DFT results

Rb3Nb(O2)4 (I-42m) by r2SCAN shifted to the HSE06 gap => refractive index in the long-wavelength limit 1.70, high-frequency relative permittivity 2.88, refractive index n (λ = 589 nm) 1.72, long-wavelength refractive-index anisotropy 0.076, birefringence at 589 nm 0.076, Abbe number (νd) 47